compound; system; theory; remark; result
elementary step *CH2CH → *CH2C + *H on tetragonal-phase MoSi2(110) with mixed Mo/Si termination; -; harmonic transition-state theory on optB88-vdW//rev-vdW-DF2; the same calculation in rev-vdW-DF2 missed its lab check on barriers; "log10 k_fwd (s⁻¹) at 200 °C 8.2; log10 k_fwd (s⁻¹) at 300 °C 9.1; log10 k_fwd (s⁻¹) at 400 °C 9.7; log₁₀(k_−1/s⁻¹), reverse step, per site with θ = 1 for each reacting adsorbate, T = 300 °C 5.0"
reaction Ni(dmap)* → Ni(CH3N(CH3)CH2C(CH3)O)* + H* on Si-terminated NiSi2(111); dmap: 1-dimethylamino-2-propoxide; harmonic transition-state theory on rev-vdW-DF2; "this method missed its lab check on barriers; the barrier may be too low, as DFT didn't follow the whole path"; "log10 k_fwd (s⁻¹) at 200 °C -0.5; log10 k_fwd (s⁻¹) at 300 °C 1.9; log10 k_fwd (s⁻¹) at 400 °C 3.6; log₁₀(k_−1/s⁻¹), reverse step, per site with θ = 1 for each reacting adsorbate, T = 300 °C 6.8"
the reaction CH3CH2CH2* → CH3CH2CH* + H* on Si-terminated TaSi2(10-12); -; harmonic transition-state theory on optB88-vdW//rev-vdW-DF2; the same calculation in rev-vdW-DF2 missed its lab check on barriers; "log10 k_fwd (s⁻¹) at 200 °C 5.7; log10 k_fwd (s⁻¹) at 300 °C 7.0; log10 k_fwd (s⁻¹) at 400 °C 7.9; log₁₀(k_−1/s⁻¹), reverse step, per site with θ = 1 for each reacting adsorbate, T = 300 °C 8.1"
MoO2(C2H5)I(a) → MoO2I(a) + C2H5(a) on the molybdenum (110) surface; -; harmonic transition-state theory on RPBE//rev-vdW-DF2; -; "log10 k_fwd (s⁻¹) at 200 °C 7.7; log10 k_fwd (s⁻¹) at 300 °C 8.6; log10 k_fwd (s⁻¹) at 400 °C 9.2"
elementary step Mo(NH2)I4* → Mo(NH2)I3* + I* on β-Mo2N(001) (Mo/N termination); -; harmonic transition-state theory on RPBE//rev-vdW-DF2; no saddle, as the path falls straight to the products; "log10 k_fwd (s⁻¹) at 200 °C 13.0; log10 k_fwd (s⁻¹) at 300 °C 13.1; log10 k_fwd (s⁻¹) at 400 °C 13.1"
surface reaction SiI3* → SiI2* + I* on the Ni-terminated δ-Ni2Si(100) surface (axes b < a < c); -; harmonic transition-state theory on rev-vdW-DF2; "this method missed its lab check on barriers; no saddle was found on the path"; "log10 k_fwd (s⁻¹) at 200 °C 13.0; log10 k_fwd (s⁻¹) at 300 °C 13.1; log10 k_fwd (s⁻¹) at 400 °C 13.1"
the reaction HCOOH* → HCOO* + H* on Cu(111); -; harmonic transition-state theory on rev-vdW-DF2; this method missed its lab check on barriers; "log10 k_fwd (s⁻¹) at 200 °C 8.1; log10 k_fwd (s⁻¹) at 300 °C 9.0; log10 k_fwd (s⁻¹) at 400 °C 9.6; log₁₀(k_−1/s⁻¹), reverse step, per site with θ = 1 for each reacting adsorbate, T = 300 °C 5.7; log10 of the reactive uptake coefficient per gas-surface collision at T = 300 °C -3.5"
SiHCl* → SiH* + Cl* on Rh(211); -; harmonic transition-state theory on rev-vdW-DF2; "this method missed its lab check on barriers; no saddle, as the path falls straight to the products"; "log10 k_fwd (s⁻¹) at 200 °C 12.8; log10 k_fwd (s⁻¹) at 300 °C 12.7; log10 k_fwd (s⁻¹) at 400 °C 12.7; log₁₀(k_−1/s⁻¹), reverse step, per site with θ = 1 for each reacting adsorbate, T = 300 °C 1.7"
CHC* → C2* + H* on Al/Co-terminated CoAl(110); -; harmonic transition-state theory on RPBE//rev-vdW-DF2; -; "log10 k_fwd (s⁻¹) at 200 °C 0.2; log10 k_fwd (s⁻¹) at 300 °C 2.5; log10 k_fwd (s⁻¹) at 400 °C 4.1"
the reaction AlH(CH3)2F* + TaF4* → Al(CH3)2F* + TaHF4* on Al-terminated Al3Ta(110); -; harmonic transition-state theory on r2SCAN+rVV10//rev-vdW-DF2; "the same calculation in rev-vdW-DF2 missed its lab check on barriers; no saddle, as the path falls straight to the products"; "log10(kf/s⁻¹) at 200 °C, per site at unit coverages 9.6; log10(kf/s⁻¹) at 300 °C, per site at unit coverages 10.0; log10(kf/s⁻¹) at 400 °C, per site at unit coverages 10.2; log₁₀(k_−1/s⁻¹), reverse step, per site with θ = 1 for each reacting adsorbate, T = 300 °C 9.8"
surface reaction SiH2OCH(CH2N(CH3)2)(CH3)(ads) → dmap(ads) + SiH2(ads) on Ni(111); dmap: 1-dimethylamino-2-propoxide; harmonic transition-state theory on rev-vdW-DF2; this method missed its lab check on barriers; "log10 k_fwd (s⁻¹) at 200 °C 3.8; log10 k_fwd (s⁻¹) at 300 °C 5.4; log10 k_fwd (s⁻¹) at 400 °C 6.6; log₁₀(k_−1/s⁻¹), reverse step, per site with θ = 1 for each reacting adsorbate, T = 300 °C 6.6"
AlCl3* → AlCl2* + Cl* on Al/Rh-terminated RhAl(110); -; harmonic transition-state theory on rev-vdW-DF2; "this method missed its lab check on barriers; it probably has a faster way to split"; "log10 k_fwd (s⁻¹) at 200 °C 12.9; log10 k_fwd (s⁻¹) at 300 °C 12.9; log10 k_fwd (s⁻¹) at 400 °C 12.8; log₁₀(k_−1/s⁻¹), reverse step, per site with θ = 1 for each reacting adsorbate, T = 300 °C 11.1; log10 of the reactive uptake coefficient per gas-surface collision at T = 300 °C 0.0"
the reaction AlH(CH3)Br* → AlH(CH3)* + Br* on Al-terminated Al3Ti(110); -; harmonic transition-state theory on optB88-vdW//rev-vdW-DF2; the same calculation in rev-vdW-DF2 missed its lab check on barriers; "log10 k_fwd (s⁻¹) at 200 °C 11.3; log10 k_fwd (s⁻¹) at 300 °C 11.5; log10 k_fwd (s⁻¹) at 400 °C 11.7; log₁₀(k_−1/s⁻¹), reverse step, per site with θ = 1 for each reacting adsorbate, T = 300 °C 12.6; log10 of the reactive uptake coefficient per gas-surface collision at T = 300 °C 0.0"
the reaction cyclo[CH2CH2CH2CH2CH]* → cyclo[CH2CH2CH2CHCH]* + H* on Ni/Si-terminated NiSi(111); -; harmonic transition-state theory on RPBE//rev-vdW-DF2; -; "log10 k_fwd (s⁻¹) at 200 °C -1.1; log10 k_fwd (s⁻¹) at 300 °C 1.4; log10 k_fwd (s⁻¹) at 400 °C 3.1; log₁₀(k_−1/s⁻¹), reverse step, per site with θ = 1 for each reacting adsorbate, T = 300 °C 1.0"
C2 dissociation (C2* → 2 C*) on the Al termination of RuAl(100); -; harmonic transition-state theory on optB88-vdW//rev-vdW-DF2; the same calculation in rev-vdW-DF2 missed its lab check on barriers; "log10 k_fwd (s⁻¹) at 200 °C -11.8; log10 k_fwd (s⁻¹) at 300 °C -7.5; log10 k_fwd (s⁻¹) at 400 °C -4.5; log₁₀(k_−1/s⁻¹), reverse step, per site with θ = 1 for each reacting adsorbate, T = 300 °C 2.5"
CHCHCHCHCH(a) → CHCHCHCH(a) + CH(a), TiN(100), N/Ti termination; -; harmonic transition-state theory on rev-vdW-DF2; this method missed its lab check on barriers; "log10 k_fwd (s⁻¹) at 200 °C -2.9; log10 k_fwd (s⁻¹) at 300 °C -0.1; log10 k_fwd (s⁻¹) at 400 °C 1.8; log₁₀(k_−1/s⁻¹), reverse step, per site with θ = 1 for each reacting adsorbate, T = 300 °C 8.8"
reaction CoCp(CO)2* → Co(cyclo[CCHCHCHCH])(CO)2* + H* on Si-terminated CoSi2(111) precovered with 1.3 Co(Cp) per nm²; 1.49 nm² surface supercell; harmonic transition-state theory on optB88-vdW//rev-vdW-DF2; "the same calculation in rev-vdW-DF2 missed its lab check on clean surfaces' barriers; an adsorbed state may be short-lived"; "log10 k_fwd (s⁻¹) at 200 °C 4.8; log10 k_fwd (s⁻¹) at 300 °C 6.2; log10 k_fwd (s⁻¹) at 400 °C 7.2"
the reaction CCCHCCF2* → CCCHCCF* + F* on Al-terminated θ-CuAl2(001); -; harmonic transition-state theory on rev-vdW-DF2; this method missed its lab check on barriers; "log10 k_fwd (s⁻¹) at 200 °C 10.0; log10 k_fwd (s⁻¹) at 300 °C 10.5; log10 k_fwd (s⁻¹) at 400 °C 10.8; log₁₀(k_−1/s⁻¹), reverse step, per site with θ = 1 for each reacting adsorbate, T = 300 °C -7.5"
decomposition of the HCl adsorbate to Cl and H adatoms on mixed Al/Ir-terminated IrAl(110); -; harmonic transition-state theory on r2SCAN+rVV10//rev-vdW-DF2; "the same calculation in rev-vdW-DF2 missed its lab check on barriers; the saddle is mainly another motion than the bond's breaking"; "log10 k_fwd (s⁻¹) at 200 °C 12.1; log10 k_fwd (s⁻¹) at 300 °C 12.1; log10 k_fwd (s⁻¹) at 400 °C 12.1; log₁₀(k_−1/s⁻¹), reverse step, per site with θ = 1 for each reacting adsorbate, T = 300 °C -1.0; log10 of the reactive uptake coefficient per gas-surface collision at T = 300 °C -0.1"
the reaction Ru(dmbd)(CO)3* + O* → Ru(CH3C(CH2)C(CH2)CH2)(CO)3* + OH* on Ru(10-15); dmbd: 2,3-dimethylbutadiene; harmonic transition-state theory on r2SCAN+rVV10//rev-vdW-DF2; "the same calculation in rev-vdW-DF2 missed its lab check on barriers; the barrier may be too low, as DFT didn't follow the whole path; a much lower path may exist"; "log10(kf/s⁻¹) at 200 °C, per site at unit coverages -10.8; log10(kf/s⁻¹) at 300 °C, per site at unit coverages -6.7; log10(kf/s⁻¹) at 400 °C, per site at unit coverages -3.8; log₁₀(k_−1/s⁻¹), reverse step, per site with θ = 1 for each reacting adsorbate, T = 300 °C -14.4"
elementary step Al(CH3)2* + TiF4* → Al(CH3)2F* + TiF3* on the Al-terminated (110) surface of γ-TiAl; -; harmonic transition-state theory on r2SCAN+rVV10//rev-vdW-DF2; "the same calculation in rev-vdW-DF2 missed its lab check on barriers; the slab's lower magnetic state isn't used"; "log10(kf/s⁻¹) at 200 °C, per site at unit coverages 7.1; log10(kf/s⁻¹) at 300 °C, per site at unit coverages 8.0; log10(kf/s⁻¹) at 400 °C, per site at unit coverages 8.6"
dissociation of adsorbed cyclo[CCHCH(O)CH2CH2CH] into cyclo[CCCH2CH2CH(O)CH]* and H* on W(110); -; harmonic transition-state theory on rev-vdW-DF2; this method missed its lab check on barriers; "log10 k_fwd (s⁻¹) at 200 °C 11.0; log10 k_fwd (s⁻¹) at 300 °C 11.4; log10 k_fwd (s⁻¹) at 400 °C 11.7; log₁₀(k_−1/s⁻¹), reverse step, per site with θ = 1 for each reacting adsorbate, T = 300 °C 2.7"
CH3CH2OH(a) → CH2CH2OH(a) + H(a) on the Ir(111) surface with a preadsorbed fluorine density of 11.6 atoms/nm²; 1.03 nm² surface supercell; harmonic transition-state theory on optB88-vdW//rev-vdW-DF2; the same calculation in rev-vdW-DF2 missed its lab check on clean surfaces' barriers; "log10 k_fwd (s⁻¹) at 200 °C 6.9; log10 k_fwd (s⁻¹) at 300 °C 7.9; log10 k_fwd (s⁻¹) at 400 °C 8.6; log₁₀(k_−1/s⁻¹), reverse step, per site with θ = 1 for each reacting adsorbate, T = 300 °C 7.4"
dissociation of adsorbed CH3CH into CH3C* and H* on Si-terminated Mo3Si(110); -; harmonic transition-state theory on optB88-vdW//rev-vdW-DF2; the same calculation in rev-vdW-DF2 missed its lab check on barriers; "log10 k_fwd (s⁻¹) at 200 °C 9.2; log10 k_fwd (s⁻¹) at 300 °C 9.9; log10 k_fwd (s⁻¹) at 400 °C 10.4; log₁₀(k_−1/s⁻¹), reverse step, per site with θ = 1 for each reacting adsorbate, T = 300 °C 11.8"